Computed values

## P substituting for one W atom at a depth of 3.1 Å in Si-terminated tetragonal WSi₂(112)
BEEF-vdW on rescaled rev-vdW-DF2 geometries results
remark: the same calculation in rev-vdW-DF2 missed its lab check on pure metals; metastable, as a structure with a displaced host atom lies lower
energy change on replacing one tungsten atom with phosphorus drawn from gaseous PH₃ less 3/2 H₂, the removed atom going to solid tungsten: 3.26 eV
segregation energy E_seg with respect to the same type of site at a depth of 5.1 Å (negative if this site is favoured): -0.63 eV

## (101)-oriented α-cristobalite SiO₂ with a single-silanol surface concentration of 4.9 × 10¹⁴ cm⁻², Zr atom (bonded to 4 F, and to 2 O of the surface) of intact adsorbed ZrF4, at a coverage of 0.61/nm²
PBEsol ΔSCF on r²SCAN+rVV10 geometries results
remark: its lab check passed, but had no case like this; its calibration, in a metal, may not carry over; less sure for a transition metal in a compound
Zr 3d5/2 XPS binding energy referred to the vacuum level of the surface before adsorption and calibrated to a single measured peak: 188.83 eV

## gaseous GaBr3(OMe2)⁺, doublet, cation of: tribromo(dimethyl ether)gallium
ωB97X-D3(BJ) results
zero-point energy EZP: 2.326 eV

## the gas-phase reaction Al(CH3CH(CH3)O)(CH3)2 + cyclo[NHSiH2NHSiH2] → Al(cyclo[NSiH2NHSiH2])(CH3CH(CH3)O)(CH3) + CH4, second reactant: a molecular model of a silazane ring of two Si; surface modeled: silicon nitride
ωB97X-D3(BJ) results
remark: a structure keeps a stray imaginary mode
S(products) − S(reactants) at 298 K and 1 bar: -44.0 J/(mol K)
ΣZPE(products) − ΣZPE(reactants): 1.7 kJ/mol

## β-Si3N4(0001) with 6.0 OH and 6.0 NH per nm², ordered monolayer of the silanetriol C18H40O3Si (O-H* + R-Si(OH)3 → O-Si(OH)2R* + H2O, R = octadecyl), 4 molecules per nm², 2 per cell
rev-vdW-DF2 results
remark: this kind of calculation missed its lab check; such changes were mostly too negative; the silanes aren't cross-linked
coating-induced vacuum level shift without band bending: -1.43 eV

## polar Pca2₁ HfO₂ with cation-site La and anion-site F fractions of 3.12% and 1.56% respectively, 0 GPa, Hf₃₁LaO₆₃F quasirandom supercell, single configuration
r²SCAN+rVV10 results
orientationally averaged static dielectric constant, clamped cell: 21.3
low-frequency dielectric constant along [100], the long axis, at constant strain: 19.1
strain-clamped static dielectric constant εbb: 23.0
static dielectric constant parallel to the polarization axis c at constant strain: 21.7

## cubic Cu (space group Fm3̄m), H-O pair (interstitial H and interstitial O), supercell: 108 sites, separation: 4.40 Å, shared host neighbors: none, Cu neighbors: 6 for H, 6 for O
PBEsol on rescaled r²SCAN geometries results
remark: not checked against measurements
binding energy Eb (positive values indicate an attractive interaction): 0.009 eV

## bare monoclinic HfO2(-111), top Hf atom (originally bonded to 6 O) carrying 2 hfac (the surface has 2 H on its O atoms), 1.31 nm² cell
r²SCAN+rVV10 results
remark: a state may be metastable
Bader charge of the Hf atom: 2.75 e
Q_Bader(ligands, total): -1.62 e
outward movement of the Hf atom: 0.01 angstrom
minimum bond length of the Hf atom to the surface: 2.05 angstrom
number of unbroken bonds between the Hf atom and the surface: 5

## amorphous In-Zn oxide (In:Zn = 1:5), O atom (bonded to 1 In and 3 Zn; 3.79 Å from the defect) at an O vacancy holding two H (charge 0; as two H on metals; the missing O was bonded to 1 In and 3 Zn; nearest metals Zn at 2.0 Å, Zn at 2.1 Å, In at 2.4 Å, Zn at 2.6 Å and Zn at 2.6 Å)
LAK on r²SCAN geometries results
remark: such values missed their lab check; a learned potential made the glass
oxygen-17 quadrupolar coupling C_Q: -2.39 MHz

## polar Pca2₁ phase of Hf₀.₅Zr₀.₅O₂ with 12.5 cat.% Y and compensating vacancies on 3.12% of O sites, (111) film, εxx = εyy = +2%, single SQS cell (Hf₁₄Zr₁₄Y₄O₆₂)
HSE06 on r²SCAN+rVV10 geometries results
remark: not checked against measurements; the polar phase is strongly distorted
theoretical bandgap energy (counting any defect levels): 5.3 eV

## thermal Mo ALD on Mo(110) using sequential pulses of CpMo(CO)2(NO), O₃ and H₂, doses: 10 Pa for 2 s then 100 Pa for 10 s then 100 Pa for 10 s, with 5 s purges
a mean-field microkinetic model on rev-vdW-DF2 (worse than guessing on published processes) results
remark: this model missed its lab check; the model has no sink for the precursor's carbon, so any that stays limits growth; saturation is unsure, as dense layers rebuild the surface; rests on which adsorbates are assumed to crowd each other; the precursor may go on decomposing, so the real window may end far lower; the film may be impure; by-products leave only because the model's crowding weakens their binding
low-temperature edge of the ALD window for temperatures scanned from 50 to 400 °C: 300 °C

## bare Ru(0001), surface Ru atom (bonded to 9 Ru, and to Sn of the adsorbate; level with the adsorbate-free surface's top heavy atom; one of 2 alike) beside reacted SnCl4 (split into Sn (on Ru) and 4 × Cl (on Ru)), coverage 0.99 per nm²
PBEsol ΔSCF on r²SCAN+rVV10 geometries results
remark: its lab check passed, but had no case like this; other products may be lower
Ru 3d5/2 XPS peak position on a Fermi-referenced binding-energy scale calibrated with one measured line: 279.49 eV
XPS chemical shift of Ru 3d5/2 from the substrate component: -0.50 eV